Calculated properties

Task: estimate the r2SCAN+D3(BJ) result for BiS3Sb in #160 (remark: doubtful: it includes the strain energy of another functional's geometry).
Answer: heat of formation -0.39 eV/atom

Task: estimate the PBEsol result for Al3IrRu4Ti2 in #99.
Answer: heat of formation -0.79 eV/atom

Task: estimate the MACE-MPA-0 (machine-learned potential) result for ordered RuGe0.5Si0.5 in #31.
Answer: heat of formation -0.44 eV/atom

Task: estimate the r²SCAN result for ReVS3Te in P3m1 (remark: doubtful: it includes the strain energy of another functional's geometry).
Answer: heat of formation -0.53 eV/atom